At the PBEsol on HSE06 geometries level, Mg on Zr's site next to N on O's site in monoclinic ZrO2 (P21/c) (charge +2, spin 1/2, on the O site with 3 Zr at a mean 2.09 Å, about C1 symmetry) shows a summed spin population Σρ(Mg) of 0.02 electrons, a summed spin population Σρ(N) of 0.49 electrons, a summed spin population Σρ(O) of 0.41 electrons and a summed spin population Σρ(Zr) of 0.08 electrons.

At the PBEsol on HSE06 geometries level, Na on Mg's site next to a vacancy of Mg in MgO (Fm-3m) (charge -1, spin 1, about C2v symmetry) shows a summed spin population Σρ(Mg) of -0.01 electrons, a summed spin population Σρ(Na) of 0.00 electrons and a summed spin population Σρ(O) of 2.02 electrons.